| crystal | space group | method | a-axis length [Å] | lattice constant b [Å] | lattice constant c [Å] | theoretical density [g/cm³] | average distance from each atom to its closest neighbor [Å] | ∠(a, c) of the conventional cell [deg] |
|---|---|---|---|---|---|---|---|---|
| SiMnSe4 | C2/m | rVV10 | 13.18 | 3.552 | 6.256 | 5.123 | 2.497 | 118.0 |